[GGA-PBEsol] TiTa2Ir (P4_2/mmc): bulk modulus B0 = 237 GPa
[PET-MAD-S 1.6 (machine-learned potential)] ZnGa2SnAs4 (I-42m): bulk modulus B0 = 60 GPa
[PBE0] KNaMg2As2 (P4mm): bulk modulus B0 = 31 GPa
[rVV10] Lu2BrClI4 (Pm): bulk modulus B0 = 17 GPa
[PET-MAD-S 1.6 (machine-learned potential)] CaMgAu2 (P4/mmm): bulk modulus B0 = 65 GPa
[EAM (force field)] W2TaMo3 (P4mm): bulk modulus B0 = 272 GPa
[PET-OMat-S (machine-learned potential)] HfZr2TaN4 (P3m1): bulk modulus B0 = 262 GPa
[r2SCAN meta-GGA] MoRh2Cu (I4/mmm): bulk modulus B0 = 263 GPa
[GGA-PBEsol] NaMgSb (F-43m): bulk modulus B0 = 34 GPa
[PET-OMat-S (machine-learned potential)] InAgSe2 (P2/m): bulk modulus B0 = 40 GPa; vs lab value: InAgSe2 (chalcopyrite, I-42d): bulk modulus = 42 GPa
[SevenNet-0 (machine-learned potential)] Co2In2Ge (P-3m1): bulk modulus B0 = 113 GPa
[GGA-PBEsol] CsLiHfBr4Cl2 (C2): bulk modulus B0 = 12 GPa
[GGA-PBEsol] K2Ca2SbBi (P4mm): bulk modulus B0 = 19 GPa
[GFN1-xTB (tight binding)] Ge3C (R3m): bulk modulus B0 = 93 GPa
[r2SCAN meta-GGA] MgCd3Se4 (Cm): bulk modulus B0 = 51 GPa
[PET-MAD-S 1.6+D3(BJ) (machine-learned potential)] Fr2Au6Se3S (Cm) (remark: doubtful: it relaxed to a cell whose proportions differ from the given one's by over 8%): bulk modulus B0 = 17 GPa
[MACE-MPA-0 (machine-learned potential)] K3MoO3F3 (R3): bulk modulus B0 = 24 GPa
[GGA-PBEsol] Y2InS (R-3m): bulk modulus B0 = 74 GPa
[GGA-PBEsol] Ti2WB6 (R-3m): bulk modulus B0 = 297 GPa
[r2SCAN meta-GGA] Na2HgSnSSe3 (Cm): bulk modulus B0 = 30 GPa
[PET-OMat-S (machine-learned potential)] GaAl4Sb2As3 (R3m): bulk modulus B0 = 55 GPa
[HSE06 hybrid DFT] LuCuGe (P6_3mc): bulk modulus B0 = 97 GPa
[HSE06 hybrid DFT] YSeO (Cmce): bulk modulus B0 = 102 GPa
[SevenNet-l3i5 (machine-learned potential)] MnAg2 (P4/nmm) (remark: not the ground state): bulk modulus B0 = 77 GPa
[GGA-PBEsol] Y2PtAu (Amm2): bulk modulus B0 = 103 GPa
[PET-MAD-S 1.6 (machine-learned potential)] Pb3SnSSe3 (Cm): bulk modulus B0 = 39 GPa
[r2SCAN meta-GGA] MgCd2S2Se (Imm2): bulk modulus B0 = 57 GPa
[GGA-PBEsol] Ti3Mo3Si4 (Amm2): bulk modulus B0 = 198 GPa
[GGA-PBEsol] Ir3Pd3Ge2Si (P-6): bulk modulus B0 = 219 GPa
[rVV10] Sc2AsPSe8 (C2): bulk modulus B0 = 32 GPa
[SevenNet-0 (machine-learned potential)] Ca2HfZrGe2O10 (P-1): bulk modulus B0 = 94 GPa
[Stillinger-Weber (force field)] CdHg3Se2Te2 (Cmm2): bulk modulus B0 = 47 GPa